Zn2SSe(11-20) surface in #156, d_slab = 7.9 Å; PBE; computed E_g 2.33 eV
Zr4TeS3Se4, sheet; HSE06; computed E_g 1.10 eV
Cr2AlB2 MAB phase, Cd_Al defect, 1/5 substitution; PBE; density of states within about 0.4 eV of the Fermi energy 0.594 states/eV per atom
IrPtSi2 in #11, In_Si defect (6-fold site), 1/16 substitution; PBEsol; density of states within about 0.4 eV of the Fermi energy 0.176 states/eV per atom